Computed values

Compound & Symmetry & System & Functional & Result \\
\hline
Sb$_{4}$Te$_{2}$Se & No. 166 & temperature: 300, doping: 20 & DFT-LDA & electron m*$_{cond}$ at n = 10²⁰ cm⁻³ and 300 K 0.16 m_0; n-type Fermi surface complexity factor N$_{v}$*K* at 10²⁰ cm⁻³ and 300 K 18.3; doping-optimised n-type power factor along the most favourable axis at room temperature for a 10 fs scattering time 35.0 μW/(cm K²); conductivity effective mass at a hole concentration of 10²⁰ cm⁻³ and 300 K 0.09 m_0; Fermi surface complexity factor at room temperature for a hole concentration of 10²⁰ cm⁻³ 16.0 \\
Rb$_{2}$AgVSe$_{4}$ & No. 70 & - & r²SCAN, of the electrons alone & birefringence magnitude 0.351; real part of the refractive index 2.234 \\
CsInCl4 & P42/nmc & - & the Bethe-Salpeter equation (on r²SCAN's bands) & total oscillator strength of the lowest bright exciton 0.27 per nm³; exciton singlet–triplet splitting 304.2 meV; oscillator strength of the first bright exciton along its strongest polarization direction 0.4 per nm³; Bethe-Salpeter binding energy E$_{b}$ of the first singlet exciton 1.628 eV; E(first bright exciton) − E(S$_{1}$) 50 meV \\
Mg2SeS & P-4m2 & - & HSE06 hybrid DFT & calculated direct band gap 3.83 eV \\
Rb4OF2 & Cmmm & - & r2SCAN meta-GGA & magnetic moment 0.00 μ_B/atom \\
Ba$_{3}$LaSbSe$_{3}$ & No. 123 & - & r²SCAN+rVV10 & calculated direct band gap 0.42 eV \\
K$_{2}$NiSb$_{2}$ & No. 63 & - & HSE06 hybrid DFT & calculated direct band gap 1.19 eV \\
Li3Sn & Fm-3m & - & phonons alone in r²SCAN, at 300 K & electronic mean free path ℓ at room temperature calculated with r²SCAN 9.3 nm \\
ilmenite-type MgSnO$_{3}$ & No. 148 & - & r²SCAN, averaged at 300 K & average effective mass of holes 2.68 m_0 \\
AgAuCl2 & C2/m & - & optB86b-vdW & mean atomic volume 24.2 Å³/atom \\
KLaTe2 & R-3m & - & r²SCAN+rVV10 & ρ 4.69 g/cm³; energy of cohesion 4.28 eV per atom \\
Sr(HF)2(HF2)F & P1 & - & r2SCAN meta-GGA & ion-clamped dielectric constant (r²SCAN) 1.90 \\
RhPd$_{4}$InSe & No. 123 & wavelength: 633, thickness: 10 & PBEsol, for the best-conducting or the mean polarisation & lowest plasmon energy for the most conductive or the average polarisation 19.28 eV \\
GaSnBr3 & R-3 & - & the Bethe-Salpeter equation (on r²SCAN's bands) & Bethe-Salpeter binding energy E$_{b}$ of the first singlet exciton 0.233 eV; E(first bright exciton) − E(S$_{1}$) 0.000 meV; exciton singlet–triplet splitting 63.4 meV \\
CsLiWO$_{4}$ & No. 173 & - & r2SCAN meta-GGA & enthalpy of formation -2.42 eV per atom \\
Rb$_{2}$At$_{6}$IBr & No. 1 & - & r²SCAN+rVV10 & ρ 5.87 g/cm³ \\